Simulation summary

| formula | symmetry | case | method | remark | result |
|---|---|---|---|---|---|
| Hf2WIn | P4/mmm, #123 | - | LDA (VWN) | - | density of states within about 0.2 eV of the Fermi level 0.528 states/eV per atom; mean Fermi velocity 4.563 10⁵ m/s |
| WRuCu2 | I-4m2, #119 | - | PBEsol | - | density of states within about 0.2 eV of the Fermi level 0.463 states/eV per atom; mean Fermi velocity 3.196 10⁵ m/s; shear modulus (Hill average) 68.21 GPa; Young's modulus (Hill average) 188.2 GPa; elastic constant C11 289.1 GPa; elastic constant C12 263.6 GPa |
| NbIrCuPt | Pmmm, #47 | - | PBEsol+SOC | - | density of states within about 0.2 eV of the Fermi level 0.915 states/eV per atom; mean Fermi velocity 3.044 10⁵ m/s |
| ZrNbAs | I4/mmm, #139 | constrained to the ZrNbSb lattice | HSE06 | doubtful: the k-mesh, or the interpolation on it, may be too coarse | density of states within about 0.2 eV of the Fermi level 0.464 states/eV per atom |
| W4Si3Ge | C2/m, #12 | constrained to the Ti4Si3Ge lattice | HSE06 | doubtful: a control may not isolate what it is meant to, or may not be quite as described | density of states within about 0.2 eV of the Fermi level 0.532 states/eV per atom |
| BaZn2Si | R-3m, #166 | - | r2SCAN | - | density of states within about 0.2 eV of the Fermi level 0.569 states/eV per atom; mean Fermi velocity 5.225 10⁵ m/s; Drude plasma energy (mean over directions) 4.768 eV; Drude plasma energy (in the basal plane) 5.006 eV; Drude plasma energy (along c) 4.253 eV; resistivity times mean free path, ρλ (mean over directions) 13.64 10⁻¹⁶ Ω m² |
| NbBSe | R-3m, #166 | - | HSE06+D3(BJ) | - | density of states within about 0.2 eV of the Fermi level 0.171 states/eV per atom |
| Au5Sn | R32 | - | TASK | - | density of states within about 0.2 eV of the Fermi level 0.253 states/eV per atom |
| anti-CdCl2-type diyttrium carbide | - | +1.5% shear deformation between [11-20] and [1-100] | r2SCAN | - | density of states within about 0.2 eV of the Fermi level 0.770 states/eV per atom; mean Fermi velocity 2.299 10⁵ m/s; energy relative to the unstrained cell 0.837 meV/atom; shear stress 0.777 GPa |
| AgAl3 | P4/nmm | - | r2SCAN-L | doubtful: the k-mesh, or the interpolation on it, may be too coarse | density of states within about 0.2 eV of the Fermi level 0.308 states/eV per atom |
| IrCu2Zn | I4/mmm | on the lattice of IrRh2Zn | LDA | - | density of states within about 0.2 eV of the Fermi level 0.638 states/eV per atom; mean Fermi velocity 3.815 10⁵ m/s |
| platinum silicide (PtSi) | P4/nmm, #129 | - | HSE06 | - | density of states within about 0.2 eV of the Fermi level 0.100 states/eV per atom |
| In2AlSb3 | Cm, #8 | - | rev-vdW-DF2 | - | density of states within about 0.2 eV of the Fermi level 0.423 states/eV per atom |
| Y3HfN4 | Cmmm, #65 | - | r2SCAN+rVV10 | - | density of states within about 0.2 eV of the Fermi level 0.136 states/eV per atom |
| VRhZn | P4/nmm, #129 | - | LDA (VWN) | doubtful: the average over energy may be far from the value at the Fermi level itself, and can even change the other way | density of states within about 0.2 eV of the Fermi level 0.684 states/eV per atom |
| VW3 | Immm, #71 | - | HSE06 | - | density of states within about 0.2 eV of the Fermi level 0.306 states/eV per atom; mean Fermi velocity 8.151 10⁵ m/s |
| Ba2FeInO6 | Fm-3m, #225 | - | PBEsol | not the ground state | density of states within about 0.2 eV of the Fermi level 0.134 states/eV per atom; spin polarisation near the Fermi level -64.78 %; shear modulus (Hill average) 82.49 GPa; Young's modulus (Hill average) 208.8 GPa; elastic constant C11 258.6 GPa; elastic constant C12 93.63 GPa |
| SnSi3 | P-6m2, #187 | - | PBEsol | - | density of states within about 0.2 eV of the Fermi level 0.126 states/eV per atom; shear modulus (Hill average) 39.33 GPa; Young's modulus (Hill average) 100.2 GPa; elastic constant C11 124.1 GPa; elastic constant C12 57.51 GPa; elastic constant C13 33.14 GPa |
| In3AlN3Sb | P3m1, #156 | constrained to the In3AlN3As lattice | HSE06 | - | density of states within about 0.2 eV of the Fermi level 0.128 states/eV per atom |
| TaAu | P4/nmm, #129 | -2.4% axial strain in the [100] direction | AM05 | - | density of states within about 0.2 eV of the Fermi level 0.792 states/eV per atom; mean Fermi velocity 4.953 10⁵ m/s |
| NbMn4Mg | F-43m, #216 | - | PBEsol | - | density of states within about 0.2 eV of the Fermi level 1.286 states/eV per atom; spin polarisation near the Fermi level 33.93 %; shear modulus (Hill average) 66.79 GPa; Young's modulus (Hill average) 181.4 GPa; elastic constant C11 296.2 GPa; elastic constant C12 170.5 GPa |
| YIrInGa4 | P4/mmm, #123 | - | PBEsol | - | density of states within about 0.2 eV of the Fermi level 0.284 states/eV per atom; shear modulus (Hill average) 48.22 GPa; Young's modulus (Hill average) 124.7 GPa; elastic constant C11 177.8 GPa; elastic constant C12 52.98 GPa; elastic constant C13 67.56 GPa |
| BaAu2Sn2 | I4/mmm, #139 | +1.5% shear deformation between [110] and [001] | HSE06 | - | density of states within about 0.2 eV of the Fermi level 0.386 states/eV per atom; energy relative to the unstrained cell 0.502 meV/atom; shear stress 0.426 GPa |
| NbB3 | R-3m, #166 | - | r2SCAN+SOC | - | density of states within about 0.2 eV of the Fermi level 0.388 states/eV per atom |